Q: What does DFT (r2SCAN) give for Y6Pd13Ga4 (No. 229)?
A: The Bader partial charge averaged over Y sites is 1.75 e, the Bader partial charge averaged over Pd sites is -0.87 e and the Bader partial charge averaged over Ga sites is 0.22 e.

Q: What does DFT (r2SCAN) give for Cm3CoAl3Ge2 (No. 189)?
A: The average QTAIM charge on Cm is 1.22 e, the Bader partial charge averaged over Co sites is -2.00 e, the Bader partial charge averaged over Al sites is 0.67 e and the Bader partial charge averaged over Ge sites is -1.84 e.

Q: What does DFT (r2SCAN) give for ScTc2O8Cl (No. 164)?
A: The Bader partial charge averaged over Sc sites is 2.22 e, the Bader partial charge averaged over Tc sites is 2.65 e, the Bader partial charge averaged over O sites is -0.86 e and the Bader partial charge averaged over Cl sites is -0.63 e.

Q: What does DFT (r2SCAN) give for Zr4Ru3Ir (No. 47)?
A: The Bader partial charge averaged over Zr sites is 1.59 e, the Bader partial charge averaged over Ru sites is -1.49 e and the Bader partial charge averaged over Ir sites is -1.91 e.

Task: estimate the r2SCAN+rVV10 result for CdSe (No. 186).
Answer: Bader partial charge averaged over Cd sites 0.81 e and Bader partial charge averaged over Se sites -0.81 e

Task: estimate the r2SCAN+U result for NiF3 (No. 5).
Answer: Bader partial charge averaged over Ni sites 1.81 e and Bader partial charge averaged over F sites -0.60 e

Task: estimate the DFT (r2SCAN) result for Ni4PtAl (No. 12).
Answer: Bader partial charge averaged over Ni sites -0.16 e, Bader partial charge averaged over Pt sites -1.45 e and Bader partial charge averaged over Al sites 2.09 e

Q: What does DFT (r2SCAN) give for Sr2Pd6As (No. 12)?
A: The Bader partial charge averaged over Sr sites is 1.36 e, the Bader partial charge averaged over Pd sites is -0.43 e and the Bader partial charge averaged over As sites is -0.14 e.

Q: What does DFT (r2SCAN) give for LaNiZnAl (No. 160)?
A: The Bader partial charge averaged over La sites is 1.35 e, the Bader partial charge averaged over Ni sites is -1.57 e, the Bader partial charge averaged over Zn sites is -0.80 e and the Bader partial charge averaged over Al sites is 1.02 e.

Q: What does r2SCAN+rVV10 give for Rb2InGaBr6 (No. 225)?
A: The Bader partial charge averaged over Rb sites is 0.89 e, the Bader partial charge averaged over In sites is 1.46 e, the Bader partial charge averaged over Ga sites is 0.75 e and the Bader partial charge averaged over Br sites is -0.67 e.

Task: estimate the DFT (r2SCAN) result for LiLa(CN2)2 (No. 11).
Answer: Bader partial charge averaged over Li sites 0.89 e, Bader partial charge averaged over La sites 2.18 e, Bader partial charge averaged over C sites 1.72 e and Bader partial charge averaged over N sites -1.63 e

Q: What does DFT (r2SCAN) give for Pd7Au (No. 225)?
A: The Bader partial charge averaged over Pd sites is 0.02 e and the Bader partial charge averaged over Au sites is -0.15 e.

Q: What does DFT (r2SCAN) give for MnRu6Si5 (No. 65)?
A: The Bader partial charge averaged over Mn sites is 0.84 e, the Bader partial charge averaged over Ru sites is -0.78 e and the Bader partial charge averaged over Si sites is 0.76 e.

Task: estimate the DFT (r2SCAN) result for Pd2PtAg5 (No. 55).
Answer: Bader partial charge averaged over Pd sites -0.14 e, Bader partial charge averaged over Pt sites -0.38 e and Bader partial charge averaged over Ag sites 0.13 e

Q: What does DFT (r2SCAN) give for Mg2CuZn2 (Pmmn)?
A: The Bader partial charge averaged over Mg sites is 1.49 e, the Bader partial charge averaged over Cu sites is -0.94 e and the Bader partial charge averaged over Zn sites is -1.02 e.

Task: estimate the DFT (r2SCAN) result for Zr3Fe2Co (No. 123).
Answer: Bader partial charge averaged over Zr sites 1.27 e, Bader partial charge averaged over Fe sites -1.26 e and Bader partial charge averaged over Co sites -1.29 e

Task: estimate the r2SCAN+U result for MnO(SO4) (P-1).
Answer: Bader partial charge averaged over Mn sites 2.05 e, Bader partial charge averaged over S sites 4.10 e and Bader partial charge averaged over O sites -1.23 e

Task: estimate the DFT (r2SCAN) result for MgCoSi3 (No. 65).
Answer: Bader partial charge averaged over Mg sites 1.64 e, Bader partial charge averaged over Co sites -1.27 e and Bader partial charge averaged over Si sites -0.12 e

Q: What does r2SCAN+U give for BaFeF6 (R-3m)?
A: The Bader partial charge averaged over Ba sites is 1.79 e, the Bader partial charge averaged over Fe sites is 2.22 e and the Bader partial charge averaged over F sites is -0.67 e.

Q: What does DFT (r2SCAN) give for Y2Te4SO14 (No. 2)?
A: The Bader partial charge averaged over Y sites is 2.34 e, the Bader partial charge averaged over Te sites is 2.43 e, the Bader partial charge averaged over S sites is 4.08 e and the Bader partial charge averaged over O sites is -1.32 e.

Task: estimate the DFT (r2SCAN) result for NiIr2Pt (Pmm2).
Answer: Bader partial charge averaged over Ni sites 0.35 e, Bader partial charge averaged over Ir sites -0.03 e and Bader partial charge averaged over Pt sites -0.29 e

Q: What does DFT (r2SCAN) give for YTi2Ge2 (No. 139)?
A: The Bader partial charge averaged over Y sites is 1.67 e, the Bader partial charge averaged over Ti sites is 0.95 e and the Bader partial charge averaged over Ge sites is -1.79 e.

Q: What does DFT (r2SCAN) give for Ce2Zn5Sn (No. 63)?
A: The Bader partial charge averaged over Ce sites is 1.41 e, the Bader partial charge averaged over Zn sites is -0.35 e and the Bader partial charge averaged over Sn sites is -1.10 e.

Task: estimate the DFT (r2SCAN) result for CaGaAl (P4/nmm).
Answer: Bader partial charge averaged over Ca sites 1.32 e, Bader partial charge averaged over Ga sites -1.90 e and Bader partial charge averaged over Al sites 0.58 e

Task: estimate the DFT (r2SCAN) result for HfAgB (P-3m1).
Answer: Bader partial charge averaged over Hf sites 1.40 e, Bader partial charge averaged over Ag sites -0.45 e and Bader partial charge averaged over B sites -0.95 e

Task: estimate the DFT (r2SCAN) result for Ba2NbSbO6 (No. 59).
Answer: Bader partial charge averaged over Ba sites 1.62 e, Bader partial charge averaged over Nb sites 2.78 e, Bader partial charge averaged over Sb sites 1.94 e and Bader partial charge averaged over O sites -1.32 e

Task: estimate the DFT (r2SCAN) result for Sr2(PO4)I (P21/c).
Answer: Bader partial charge averaged over Sr sites 1.66 e, Bader partial charge averaged over P sites 3.86 e, Bader partial charge averaged over O sites -1.59 e and Bader partial charge averaged over I sites -0.80 e

Q: What does DFT (r2SCAN) give for FrRbTeF6 (No. 143)?
A: The Bader partial charge averaged over Fr sites is 0.95 e, the Bader partial charge averaged over Rb sites is 0.92 e, the Bader partial charge averaged over Te sites is 2.74 e and the Bader partial charge averaged over F sites is -0.77 e.

Task: estimate the DFT (r2SCAN) result for Sr4Ag2N (No. 139).
Answer: Bader partial charge averaged over Sr sites 1.31 e, Bader partial charge averaged over Ag sites -1.61 e and Bader partial charge averaged over N sites -2.01 e

Q: What does DFT (r2SCAN) give for CsRbGa2As2O7 (No. 44)?
A: The Bader partial charge averaged over Cs sites is 0.87 e, the Bader partial charge averaged over Rb sites is 0.90 e, the Bader partial charge averaged over Ga sites is 1.95 e, the Bader partial charge averaged over As sites is 1.73 e and the Bader partial charge averaged over O sites is -1.30 e.

Task: estimate the DFT (r2SCAN) result for TaNb14Au (No. 123).
Answer: Bader partial charge averaged over Ta sites -0.14 e, Bader partial charge averaged over Nb sites 0.13 e and Bader partial charge averaged over Au sites -1.64 e

Task: estimate the DFT (r2SCAN) result for Ta5Ni (No. 12).
Answer: Bader partial charge averaged over Ta sites 0.19 e and Bader partial charge averaged over Ni sites -0.96 e